Simulation summary

formula; case; functional; mean Bader charge of Al [e]; mean Bader charge of Hf [e]; mean Bader charge of O [e]
monoclinic (P21/c) HfO2 with Al on 12.5% of the cation sites and compensating vacancies on 3.12% of the O sites, with the dopants filling adjacent cation planes in turn, normal to the polar phase's b axis; stress-free, Hf28Al4O62 cell; r2SCAN+rVV10; 2.59; 2.72; -1.39